Computed values

At the LDA level, cubic La3AlC [Pm-3m, cubic] (sheared by +3.6% between the [110] and [001] axes) shows an average DOS within approximately ±0.2 eV of the Fermi level of 0.739 states/eV per atom, a strain energy per atom of 3.771 meV atom⁻¹ and a shear stress τ of 1.232 GPa.

At the PBE level, monoclinic MoCrB8 [C2/m, monoclinic] (at p = 6 GPa) shows an average DOS within approximately ±0.2 eV of the Fermi level of 0.100 states/eV per atom.

At the r2SCAN level, hexagonal NbWS2Te2 [P-6m2, hexagonal] shows an average DOS within approximately ±0.2 eV of the Fermi level of 0.666 states/eV per atom.

According to LDA, rhombohedral Pd3Zn [R-3m, rhombohedral] has an average DOS within approximately ±0.2 eV of the Fermi level of 0.768 states/eV per atom and a mean Fermi velocity ⟨vF⟩ of 4.108 10⁵ m/s.

At the PBEsol level, trigonal NiCuIn3 [P3m1, trigonal] (uniaxially strained by -1.5% along [1-100], zero transverse strain) shows an average DOS within approximately ±0.2 eV of the Fermi level of 0.223 states/eV per atom, a strain energy per atom of 2.043 meV atom⁻¹ and an applied uniaxial stress (σ > 0 for tension) of -2.277 GPa.

According to PBEsol, Ti2Ni2GeSi3 [Pm] has an average DOS within approximately ±0.2 eV of the Fermi level of 0.572 states/eV per atom.

According to PBE, monoclinic Pd2CoNiGe2Si2 [Pm, monoclinic] has an average DOS within approximately ±0.2 eV of the Fermi level of 0.314 states/eV per atom.

According to r2SCAN, cubic AuMn [Pm-3m, cubic] (lattice fixed to that of VMn) has an average DOS within approximately ±0.2 eV of the Fermi level of 0.574 states/eV per atom, a mean Fermi velocity ⟨vF⟩ of 6.505 10⁵ m/s, a degree of spin polarisation around EF of -55.39 % and a largest single-site spin moment (m_max) of 3.538 μ_B. When unstrained AuMn (distorted CsCl type, P4/mmm) is measured, the ordered moment is 3.5 μB (for Mn).